First-principles data

## trigonal GaLaMg (P31m, #157), neutral La_Ga (next to 6 La and 3 Mg), 27 atoms/cell
DFT (r2SCAN) results
near-Fermi-level density of states (DOS, window half-width ≈ 0.4 eV): 0.602 states/eV per atom

## CaCu5-type LaNi5 (P6/mmm)
BLYP results
near-Fermi-level density of states (DOS, window half-width ≈ 0.4 eV): 1.086 states/eV per atom
spin polarization around the Fermi energy: -34.11 %
highest spin magnetic moment among all atomic sites: 0.333 μB

## monoclinic Ti2Zr2HfN5 (Cm, #8), O_N (next to 1 Hf, 1 Ti and 4 Zr), substituted fraction x = 1/15
DFT (PBE) results
near-Fermi-level density of states (DOS, window half-width ≈ 0.4 eV): 0.375 states/eV per atom

## orthorhombic V2ZrSi6 (C222, #21)
DFT (PBEsol) results
near-Fermi-level density of states (DOS, window half-width ≈ 0.4 eV): 0.351 states/eV per atom